## cubic perovskite BaZrO3, at 8 GPa, started as Amm2
PET-OMat-S (machine-learned potential) results
enthalpy relative to the Pm-3m structure: -0.67 meV/atom

## SrZrO3 (space group P4mm), at 5 GPa
SCAN results
remark: doubtful: it includes the strain energy of another functional's geometry
enthalpy relative to the Pm-3m structure: 3.45 meV/atom

## diamond-cubic Si (space group Fd-3m), at 10 GPa
PBEsol results
enthalpy relative to the Pm-3m structure: -6.33 meV/atom

## YAlS3 (space group R-3c), at 2.5 GPa
PET-OMat-S (machine-learned potential) results
enthalpy relative to the Pm-3m structure: -337.5 meV/atom

## Te (space group P3_121), at 4 GPa
r2SCAN results
remark: doubtful
enthalpy relative to the Pm-3m structure: -38.01 meV/atom

## Sn (space group C2/m), at 0.5 GPa
PBE results
remark: doubtful
enthalpy relative to the Pm-3m structure: -46.49 meV/atom

## NaTaO3 (space group P4/mbm), at 8 GPa
LDA results
enthalpy relative to the Pm-3m structure: -50.74 meV/atom

## In (space group Cmme), at 1 GPa
PET-OMAD-S (machine-learned potential) results
enthalpy relative to the Pm-3m structure: -130.8 meV/atom